- intermetallic CoIn₆Bi₂ (space group P6̄2m): DFT (LDA) (remark: doubtful: it includes the strain energy of another functional's geometry) E_f 0.1 eV atom⁻¹